{"formula": "monoclinic ordered In₀.₅Ga₀.₅Sb", "sg": "Cm, #8", "case": "R3m ordering", "xc": "MACE-MPA-0 (machine-learned potential)", "energy per atom referenced to the P1 atomic arrangement [meV/atom]": 7.944}